## amorphous indium gallium zinc oxide with an atomic ratio of In:Ga:Zn = 1:1:4, O atom (of a hydroxyl; neighbours Zn at 2.03 Å (which has 5 O), Zn at 2.06 Å (4 O), In at 2.33 Å (6 O); H at 0.997 Å; 1.0 Å from the defect) at interstitial H (charge +1; as a hydroxyl; nearest metals Zn at 2.4 Å, In at 2.5 Å, Zn at 2.5 Å, In at 2.6 Å and Zn at 2.7 Å), spectral broadening 1 eV, measured ZnO peak used as the energy calibration standard
r²SCAN with half a core hole results
remark: not checked against measurements; a learned potential made the glass; includes a lasting rearrangement of the glass
O K-edge peak absorption cross section (single peak): 1.50 Mb

## Al(C2H5)3 on hfac-covered Al-terminated θ-CuAl2(001) (1.1 hfac per nm²), 1.83 nm² cell, hfac: hexafluoroacetylacetonate
rev-vdW-DF2 results
remark: this method missed its lab check on clean surfaces; the surface itself rearranges; the clean surface's cell may differ in width
shift in adsorption energy vs. the clean surface (positive if weaker): -0.17 eV

## magnesium-doped BeO, hexagonal BN-like polymorph with planarity enforced, 4.17% cation-site doping, cell and ions relaxed to zero stress, single Be46Mg2O48 SQS cell
HSE06 on r²SCAN+rVV10 geometries results
remark: not checked against measurements
E_VBM − E_VBM(wurtzite), aligned at the anions: 0.00 eV
CBO with respect to the wurtzite phase (anion-aligned, positive if higher than in wurtzite): -1.61 eV

## Ni2Si (Pnma), Pt on Si's site, rich limits set by the pure elements or spontaneous vacancies, ignoring other compounds
optB86b-vdW on r²SCAN geometries results
remark: not checked against measurements
solution energy of Pt under Ni-rich conditions, relative to bulk Pt: 0.14 eV
solution energy of Pt under Si-rich conditions, relative to bulk Pt: 1.75 eV

## bare β-Si3N4 (10-10) surface, intact adsorbed MeOH, surface coverage 0.76 nm⁻²
r²SCAN on r²SCAN+rVV10 geometries results
change in vacuum level on adsorption (after minus before): -1.35 eV

## solid Os(C14H15)(C5Me5) (C14H15 has SMILES Cc1c2c(c(C)[c-]3cccc13)CCC2), molecular crystal, SG P-1, 2 f.u./primitive cell, hypothetical packing modeled on the Ru analog
r²SCAN+rVV10//rev-vdW-DF2 results
remark: the same calculation in rev-vdW-DF2 missed its lab check on differences between like compounds
ΔE_sub (static, no vibrations): 142.3 kJ/mol
sublimation enthalpy ΔH_sub at 298 K: 138.1 kJ/mol

## Ru (P6_3/mmc), atomic phosphorus adsorbed on the (0001) surface, close-packed A step with fourfold microfacet, stepped (01-19) without reconstruction (A and B steps alternate, average terrace width 10.5 Å), P* in a terrace-center fcc hollow, 3-fold coordinated by terrace Ru, 8.1 Å of step per P*
PBEsol results
remark: not checked against measurements; on a coarse k-mesh; may be a saddle
relative energy ΔE with respect to the preferred site in the middle of the terrace: 0.31 eV

## three-coordinated Si bonded to one Ge, one O and one Si near the interface of HfO2/SiO2 on Si0.5Ge0.5(001) biaxially strained to Si, 0.7 Å into the Si0.5Ge0.5 from interface 1, the upper (001) face of Si0.5Ge0.5 against SiO2, total charge 0, reaction: Si• + NH3 → Si-NH2 + H
r2SCAN results
remark: one path at one site in one model; the released atom ends up bonded, not free; not checked against measurements
ΔE‡ (forward): 2.81 eV
activation energy of the reverse reaction: 1.56 eV
reaction energy (negative = exothermic): 1.25 eV

## Ge(111):H with one H per top Ge, etch step (*Ge)3Ge(CH3) + HF(g) → (*Ge)2GeF(CH3) + *GeH (HF breaking the Ge-Ge back bond), simulation cell with a 1.25 nm² cross-section parallel to the surface
transition-state theory on r²SCAN+rVV10 results
remark: this method missed its lab check on barriers
log10(rate/s⁻¹) per free site, from the gas at 1 Torr and 25 °C: -27.2
log10(rate/s⁻¹) per free site, from the gas at 1 Torr and 250 °C: -14.4
log10(rate/s⁻¹) per free site, from the gas at 1 Torr and 600 °C: -7.4
log10(k/s⁻¹) from the adsorbed state at 25 °C: -20.7

## hydroxylated α-cristobalite SiO2(101) (single silanols, 4.9 OH/nm²), band of the Zn-O stretch of O bonded to Hf and Zn (one mode per cell) at the reacting site after the step Zn-O-H* + Hf(NMe2)4 → Zn-O-Hf(NMe2)3* + HNMe2 (earlier: ZnMe2 binds at O-H and loses Me as CH4, then H2O replaces the grafted group's Me with OH, releasing CH4), cell covering 1.6 square nanometres
r²SCAN+rVV10 results
remark: the product may have lower forms
mean length of the bonds involved in the stretch: 1.964 Å
bond-parallel Cartesian force constant k∥ between the two bonded atoms: 6.1 eV/Å²
assigned motion's contribution to the vibrational band: 78 %

## amorphous In-Zn oxide (In:Zn = 1:2), Zn atom (bonded to 4 O; 3.83 Å from the defect) at an O vacancy holding two H (charge 0; as two H on metals; the missing O was bonded to 1 In and 3 Zn; nearest metals Zn at 1.8 Å, In at 1.8 Å, Zn at 2.2 Å, Zn at 2.7 Å and In at 3.2 Å)
r2SCAN results
remark: not checked against measurements; a learned potential made the glass; with the core hole its sign may differ
initial-state Zn 1s binding energy relative to the average for zinc in the defect-free film: -0.70 eV
initial-state chemical shift of the Zn 1s XPS binding energy from the same atom's defect-free value: -0.35 eV

## polar orthorhombic (Pca21) Hf0.5Zr0.5O2 with Lu on 6.25% of the cation sites and compensating vacancies on 1.56% of the O sites, (001) film at +2% biaxial strain, one quasi-random Hf15Zr15Lu2O63 cell, uniform polarization reversal with oxygen crossing the cation planes, through Pbcm
HSE06 on r²SCAN+rVV10 geometries results
remark: not checked against measurements
polarization reversal barrier: 191.7 meV per formula unit

## added hydrogen atom in amorphous TaC, in one cell, at the highest saddle of the easiest endless path, with nearby atoms C 1.44, Ta 1.86, Ta 1.88 Å away
r2SCAN results
remark: a learned potential made the glass
imaginary frequency of H with host atoms frozen, lowest of three modes: 1058 cm^-1
H local vibrational mode (LVM) frequency (middle of three, fixed host): 1011 cm^-1
ω_max of the three H vibrational modes in the frozen-host approximation: 1866 cm^-1

## bare tetragonal SrTiO3(001), SrO-ended, ordered monolayer of the phosphonic acid C6H7O3P (R-PO(OH)2 → RPO3H* + H*, R = phenyl, H* on a surface anion)
BEEF-vdW on rev-vdW-DF2 geometries results
remark: not checked against measurements; a small difference, which magnifies errors; at one density or more, protons moved, so the layer isn't quite the equation's product; at one density or more, includes a rearrangement of the surface
differential reaction energy per molecule from 2.20 to 3.30 molecules/nm² (negative = favorable): -1.4 eV

## 4H-SiC (P63mc), As on Si's site next to P on C's site, on the hexagonal site of C and the quasi-cubic site of Si, net spin 1 μB at charge +1 and 0 μB at charge 0
r²SCAN + one-dimensional multiphonon theory with HSE06 coupling results
remark: one charge is never the lowest (negative U); the same atoms are lower as another defect; other routes probably dominate; such values missed their lab check badly, and real capture can be far faster
σp (direct multiphonon, 300 K, q = 0): 3.3e-22 cm²

## Br-modified Cu(110) (5.6 Br nm⁻² added to the bare surface), recoil ejection of Br from the surface, outermost Br atom with 2 Br-Cu bonds to the surface, 3.989 eV recoil along the outward surface normal, 0.72 nm² cell, 0 K, single trajectory
r²SCAN molecular dynamics results
upward displacement of the Br atom at 17.16 fs: 0.51 Å
upward displacement of the Br atom at 37.75 fs: 1.05 Å
upward displacement of the Br atom at 62.96 fs: 1.58 Å
upward displacement of the Br atom at 88.48 fs: 2.02 Å
upward displacement of the Br atom at 123.79 fs: 2.54 Å

## MgO, Pt dopant on a Mg site (Pt_Mg), defect charge of +2
r²SCAN + T-matrix results
remark: not checked against measurements; the defect's scattering is probably a little low; a charged defect's resonance can depend on the cell's size
lowest phonon scattering resonance frequency (sharp or broad) from phase-shift analysis: 4.6 THz

## HfO2 (Pca2_1), polar orthorhombic, shortest axis b and longest a, tensile loading along [100] with the other five stress components relaxed
RPBE results
remark: the same calculation in r2SCAN missed its lab check; the functionals may not fail in the same way; the crystal gives way abruptly
theoretical tensile strength, taken at the first true-stress peak: 3.07 GPa

## o-HfO2 (Pca2₁, polar) with 3.12% of O sites vacant and uncompensated, (001) film at -2% biaxial strain, Hf32O62 cell, lowest unconstrained path found for polarization reversal in 32 formula units
PBEsol results
remark: not checked against measurements; a path that begins at a vacancy wasn't tried
polarization reversal barrier: 32.3 meV per formula unit

## the aqueous conversion of [Zr(C5H8NO4)(OH)3(H2O)] (distorted octahedral, singlet, ligand bound by 2 carboxyl O, protonated at amine N) to [Zr(C5H7NO4)(OH)2(H2O)] (octahedral, singlet, ligand bound by 1 amine N and 2 carboxyl O), balanced by liquid water; ligand, in any protonation state: L-glutamate
LC-ωPBE-D3(BJ)/SMD//B3LYP-D4 with no outer waters results
remark: not checked against measurements
standard-state Gibbs free energy change (25 °C): -2.7 kJ/mol

## wurtzite AlN (P63mc), Be on Al's site next to Li on Al's site, charge -1, spin 1, about C1 symmetry, nucleus: Al with 4 N at 1.88 to 1.89 Å, 1.89 Å from the atom with the most spin
r²SCAN on HSE06 geometries results
²⁷Al quadrupolar coupling constant: -2.64 MHz
Voronoi spin population of the atom: -0.001 electrons

## gaseous NClBr, name: bromochloronitrogen
binary-encounter-Bethe (BEB) theory on G0W0 levels//ωB97X-D3(BJ) results
remark: not checked against measurements
electron-impact total ionization cross section (TICS) at 12 eV: 0.269 Å²
electron-impact total ionization cross section (TICS) at 15 eV: 1.42 Å²
electron-impact total ionization cross section (TICS) at 20 eV: 3.60 Å²
electron-impact total ionization cross section (TICS) at 30 eV: 6.50 Å²
electron-impact total ionization cross section (TICS) at 50 eV: 8.81 Å²
electron-impact total ionization cross section (TICS) at 70 eV: 9.21 Å²

## amorphous indium gallium zinc oxide with an atomic ratio of In:Ga:Zn = 10:1:1, Ga atom (bonded to 4 O; 3.72 Å from the defect) at an O vacancy (charge +2; the missing O was bonded to 2 In and 1 Zn; nearest metals Zn at 1.7 Å, In at 2.5 Å, In at 2.6 Å, In at 3.4 Å and In at 3.5 Å)
r2SCAN results
remark: not checked against measurements; a learned potential made the glass; without the cell's charged background, about 0.2 eV higher per unit of positive charge; with the core hole its sign may differ
initial-state Ga 1s binding energy relative to the average for gallium in the defect-free film: -0.21 eV
initial-state chemical shift of the Ga 1s XPS binding energy from the same atom's defect-free value: 0.10 eV

## α-Al2O3, Zn–vacancy complex (Zn_Al–V_Al), charge -2, spin 1, about C1 symmetry, nucleus: Zn with 6 O at 1.93 to 2.20 Å, part of the defect, 3.75 Å from the atom with the most spin
DD-PBE0 on HSE06 geometries results
⁶⁷Zn quadrupolar coupling constant CQ: 16.7 MHz
Voronoi spin population of the atom: 0.015 electrons